Nb5W2 (space group R-3m) by PET-MAD-S 1.6 (machine-learned potential) → single-crystal elastic constant C44 35.61 GPa, Hill-averaged Poisson ratio 0.388, aggregate compressional wave velocity V_P 4.111 km/s, v_t (polycrystal) 1.760 km/s, θ_D from elastic constants 227.9 K
La3ZrIr2Rh2 (space group P4mm) by PET-OMAD-S (machine-learned potential) → single-crystal elastic constant C44 7.14 GPa, Hill-averaged Poisson ratio 0.468
ZrIrCo4 (space group F-43m) by DFT-PBEsol → single-crystal elastic constant C44 99.41 GPa, maximum local spin moment 1.449 μB, E_MAE (easy axis > 0) 0.000 meV per atom, E_MCA/V (easy axis positive) 0.000 MJ/m³, element-resolved orbital moment for the most magnetic element 0.057 μB, Hill-averaged Poisson ratio 0.323
W2PtAl3 (space group R-3m) by MACE-MPA-0 (machine-learned potential) → single-crystal elastic constant C44 77.98 GPa, Hill-averaged Poisson ratio 0.394, aggregate compressional wave velocity V_P 5.378 km/s, v_t (polycrystal) 2.248 km/s, θ_D from elastic constants 311.4 K
B2Al5As4Bi3 (space group R3m) by PET-OMat-S (machine-learned potential) → single-crystal elastic constant C44 29.13 GPa, Hill-averaged Poisson ratio 0.297, aggregate compressional wave velocity V_P 4.251 km/s, v_t (polycrystal) 2.283 km/s, θ_D from elastic constants 261.6 K
Ba2Cd2As2O (space group I4/mmm) by MACE-MPA-0 (machine-learned potential) → single-crystal elastic constant C44 16.77 GPa, Hill-averaged Poisson ratio 0.305, aggregate compressional wave velocity V_P 3.487 km/s, v_t (polycrystal) 1.848 km/s, θ_D from elastic constants 206.8 K
Ga5Al3P8 (space group R3m) by PET-OMAD-S (machine-learned potential) → single-crystal elastic constant C44 38.76 GPa, Hill-averaged Poisson ratio 0.267, estimated Vickers hardness (empirical correlation) 6.652 GPa, aggregate compressional wave velocity V_P 6.320 km/s, v_t (polycrystal) 3.562 km/s, θ_D from elastic constants 432.8 K
Ga4AlBP6 (space group P3m1) by PET-OMat-S (machine-learned potential) → single-crystal elastic constant C44 46.82 GPa, Hill-averaged Poisson ratio 0.244, estimated Vickers hardness (empirical correlation) 7.807 GPa, aggregate compressional wave velocity V_P 6.511 km/s, v_t (polycrystal) 3.788 km/s, θ_D from elastic constants 466.4 K
Ta4Ni3 (space group P6/mmm) by EAM (force field) → single-crystal elastic constant C44 15.22 GPa, Hill-averaged Poisson ratio 0.375, aggregate compressional wave velocity V_P 3.712 km/s, v_t (polycrystal) 1.660 km/s, θ_D from elastic constants 227.5 K
Ca2Ni4AgP3 (space group P-4m2) by PET-OMat-S (machine-learned potential) → single-crystal elastic constant C44 26.69 GPa, Hill-averaged Poisson ratio 0.370, aggregate compressional wave velocity V_P 5.248 km/s, v_t (polycrystal) 2.382 km/s, θ_D from elastic constants 321.9 K
Zn5SeTe4 (space group I-4) by Stillinger-Weber (force field) → single-crystal elastic constant C44 28.15 GPa, Hill-averaged Poisson ratio 0.324, aggregate compressional wave velocity V_P 4.109 km/s, v_t (polycrystal) 2.095 km/s, θ_D from elastic constants 232.5 K
IrPtPd4Au2 (space group I4/mmm) by PET-OMat-S (machine-learned potential) → single-crystal elastic constant C44 67.88 GPa, Hill-averaged Poisson ratio 0.365, aggregate compressional wave velocity V_P 3.956 km/s, v_t (polycrystal) 1.825 km/s, θ_D from elastic constants 243.9 K
Ir2Pt7 (space group P-31m) by MACE-MPA-0 (machine-learned potential) → single-crystal elastic constant C44 67.95 GPa, Hill-averaged Poisson ratio 0.369, aggregate compressional wave velocity V_P 4.229 km/s, v_t (polycrystal) 1.928 km/s, θ_D from elastic constants 260.4 K
Cu2ScAlSe4 (space group I-42m) by SevenNet-0 (machine-learned potential) → single-crystal elastic constant C44 20.91 GPa, Hill-averaged Poisson ratio 0.384
NbRu2Fe (space group P4/mmm) by SevenNet-0 (machine-learned potential) → single-crystal elastic constant C44 58.03 GPa, Hill-averaged Poisson ratio 0.426, aggregate compressional wave velocity V_P 4.795 km/s, v_t (polycrystal) 1.717 km/s, θ_D from elastic constants 238.2 K
Mo2Ru (space group P-3m1) by MACE-MPA-0 (machine-learned potential) → single-crystal elastic constant C44 31.74 GPa, Hill-averaged Poisson ratio 0.433, aggregate compressional wave velocity V_P 5.551 km/s, v_t (polycrystal) 1.907 km/s, θ_D from elastic constants 260.9 K